| Crystal | Symmetry | Case | Theory | Density of states within about 0.4 eV of the Fermi energy [states/eV per atom] |
|---|---|---|---|---|
| Hf2Nb2CN3 | P4/mmm | Zr substituting for Hf (next to 6 N), 1 in 8 | HSE03 | 0.363 |
| hexagonal BaLaTe₂ | P6₃/mmc | neutral tellurium-site vacancy, 32 atoms/cell | r2SCAN | 0.592 |
| cubic HfNiPtZn | F4̄3m | neutral zinc on the platinum site, 32 atoms/cell | r2SCAN+SOC | 0.532 |
| rhombohedral Ni₄Ti₃ | R3̄ | platinum substitutional on titanium, 1 in every 12 substituted | HSE06 | 0.505 |